DFT (PBEsol) run on Zr2Pd4ZnAl (P-3m1) finished: volume = 17 Å³ per atom
rev-vdW-DF2 run on Ru2Si (Fm-3m) finished: lowest optical phonon at the zone centre (negative if imaginary) = 191.3 cm⁻¹
HSEsol+SOC run on TiNb3B4 (Pmm2) finished: computed band gap = 0.0 eV
DFT (PBEsol) run on BaNiS3 (P63/mmc) (remark: without LO-TO splitting) finished: highest zone-center phonon = 360 cm⁻¹
PET-MAD-S 1.6 (machine-learned potential) run on Mo3In (P4/mmm) (remark: doubtful: it relaxed to a cell whose proportions differ from the given one's by over 8%) finished: bulk modulus = 169 GPa
DFT (r2SCAN) run on Pd2SSe (P-4m2) finished: formation energy = -0.4 eV per atom
rev-vdW-DF2 run on Ta3Nb (Fm-3m) finished: elastic constant C44 = 60.43 GPa, Poisson's ratio (Hill average) = 0.358, longitudinal speed of sound in a polycrystal = 4.302 km/s, transverse speed of sound in a polycrystal = 2.025 km/s, elastic Debye temperature = 258.9 K; vs measured: Nb0.25Ta0.75 (alloy, Im-3m): Debye temperature 260 K
DFT (PBEsol) run on AuGaTe2 (I-42d) (remark: without LO-TO splitting) finished: highest zone-center phonon = 198 cm⁻¹
SOGGA run on Ga4Al2N4SbP (Cm) finished: density of states within about 0.4 eV of the Fermi level = 0.168 states/eV per atom
DFT (r2SCAN) run on Ca2LaTaO6 (R-3), at 10 gigapascals finished: static dielectric constant = 33; vs measured: Ca2LaTaO6 (P21/c) at ambient pressure: static permittivity 23 (ceramic, at microwave frequency)
hybrid DFT (HSE06) run on MgHgZn2Te4 (I-42m) finished: volume = 32 Å³ per atom
hybrid DFT (HSE06) run on V5Cr (P4/mmm) finished: formation energy = 0.1 eV per atom
DFT (r2SCAN) run on NbRh2Hg (I4/mmm), under biaxial strain of +2% in the (001) plane finished: strain normal to the (001) plane = -2.463 %
DFT (r2SCAN) run on Li6Au2IBr3 (C2) finished: hole mass (harmonic mean over directions) = 0.726 m_e
M11-L run on Cd2AlBiO6 (R3) finished: hole mass (harmonic mean over directions) = 2.338 m_e
hybrid DFT (HSE06) run on silver metaborate (I-42d) finished: electron effective mass = 0.48 electron masses
DD-RSH-CAM run on silica (Ibam), [100] axis strained uniaxially by -3.6% finished: computed band gap = 10.8 eV; vs measured: unstrained SiO2 (phase not stated): band gap 8.95 eV
DFT (PBEsol) run on LaHfC (Pmmn) finished: density of states within about 0.2 eV of the Fermi level = 0.869 states/eV per atom, shear modulus (Hill average) = 29.49 GPa, Young's modulus (Hill average) = 73.32 GPa, Drude plasma energy (mean over directions) = 3.268 eV, resistivity times mean free path, ρλ (mean over directions) = 15.60 10⁻¹⁶ Ω m², Poisson's ratio (Hill average) = 0.243
DFT (PBEsol) run on YZrP2 (P4/mmm) finished: density of states within about 0.2 eV of the Fermi level = 0.336 states/eV per atom, mean Fermi velocity = 7.292 10⁵ m/s, shear modulus (Hill average) = 74.27 GPa, Young's modulus (Hill average) = 184.1 GPa, elastic constant C11 = 205.9 GPa, elastic constant C12 = 113.6 GPa
rVV10 run on TiMoRu3Ir3 (P4mm) finished: formation energy = -0.3 eV per atom
hybrid DFT (HSE06) run on NbCo2Ti (Fm-3m) finished: magnetic moment = 0.8 μB per atom
r2SCAN+D4 run on Ga2BiSbO8 (Cmmm) finished: hole mass (harmonic mean over directions) = 1.388 m_e
DFT (PBEsol) run on NbPt2 (Immm), +4.5% shear strain between [100] and [001] (remark: without LO-TO splitting) finished: highest zone-center phonon = 200 cm⁻¹
hybrid DFT (HSE06) run on HfNb2WN4 (Pmm2) (remark: doubtful: it includes the strain energy of another functional's geometry) finished: formation energy = -1.1 eV per atom
OFR2 run on MoCu3Zn2 (P4/mmm) (remark: doubtful: it includes the strain energy of another functional's geometry) finished: formation energy = 0.0 eV per atom
vdW-DF-cx run on CaCuAl6 (P4/mmm) finished: density of states within about 0.2 eV of the Fermi level = 0.229 states/eV per atom
DFT (PBEsol) run on La3FeBi (R3m) finished: formation energy = -0.5 eV per atom
optB88-vdW run on CaRhMnSi2 (I-4m2) finished: formation energy = -0.7 eV per atom
DFT (r2SCAN) run on RbK5P2 (P3m1) finished: formation energy = -0.3 eV per atom
PBEsol+U run on rhombohedral strontium uranate finished: computed band gap = 2.7 eV
DFT (r2SCAN) run on YAlGa (P-6m2), on the lattice of YAlSi finished: resistivity times mean free path, ρλ (in the basal plane) = 13.98 10⁻¹⁶ Ω m²
PET-OMat-S (machine-learned potential) run on In3Ga4NAs6 (Cm) (remark: without LO-TO splitting) finished: highest zone-center phonon = 501 cm⁻¹